[rev-vdW-DF2] adsorbed W(CO)₆ on bare Ti(0001), molecular adsorption, coverage 0.84 nm⁻² (remark: the program warned about an electronic state): shortest interfacial W-Ti bond, adsorbate W to substrate Ti = 2.72 angstrom